First-principles data

compound & symmetry & case & theory & result \\
\hline
HfO4Sn & Cmmm, No. 65 & -0.5% biaxial strain in the (001) plane & r²SCAN & elastic strain energy 0.838 meV per atom; mean biaxial stress (tension positive) -1.897 GPa \\
O6Pb2SSe & Pm, No. 6 & +1% biaxial strain in the (010) plane & GGA-PBE & calculated direct band gap 2.942 eV \\